When beryllium polyphosphate (BeP2O6) (Fdd2, #43) is calculated with PBE0, the magnetization M is 0.00 μB/atom.
We ran r2SCAN+U on NaTiSi2O6 (C2/c, #15) (remark: the magnetic order is undecided) and found that its magnetization M is 0.00 μB/atom.
We ran r2SCAN meta-GGA on Y3Au3Sb4 (I-43d) and found that its magnetization M is 0.00 μB/atom.
When CaAu4In2 (Fmmm, #69) is calculated with r2SCAN meta-GGA, the magnetization M is 0.00 μB/atom.
When LuY2Pt2 (P4/mbm, #127) is calculated with r2SCAN meta-GGA, the magnetization M is 0.00 μB/atom.
We ran r2SCAN meta-GGA on SrPd2O4 (I41/a, #88) and found that its magnetization M is 0.29 μB/atom.
When YFe2Si2 (I4/mmm, #139) is calculated with GGA-PBE, the magnetization M is 0.00 μB/atom.
We ran r2SCAN meta-GGA on ZrFe5P2 (R-3m, #166) and found that its magnetization M is 1.47 μB/atom.
When Mn5FeCo2As2 (P42/mmc) is calculated with r2SCAN meta-GGA, the magnetization M is 0.00 μB/atom.
We ran r2SCAN meta-GGA on Co3BeGa2 (P4/mmm) and found that its magnetization M is 0.00 μB/atom.
When sodium iodide (NaI) (F-43m, #216) is calculated with GGA-PBE, the magnetization M is 0.00 μB/atom.
We ran r2SCAN meta-GGA on CuMgMn3O8 (C2/m, #12) and found that its magnetization M is 0.00 μB/atom.
When argentic fluoride (AgF2) (I4/mcm, #140) is calculated with HSE06 hybrid DFT, the magnetization M is 0.00 μB/atom.
When BaLu2PdO5 (P4/mbm, #127) is calculated with r2SCAN meta-GGA, the magnetization M is 0.00 μB/atom.
We ran HSE06 hybrid DFT on lanthanum(III) fluoride (LaF3) (Pmmn, #59) and found that its magnetization M is 0.00 μB/atom.
When Ti5RhSb3 (P63/mcm, #193) is calculated with r2SCAN meta-GGA, the magnetization M is 0.00 μB/atom.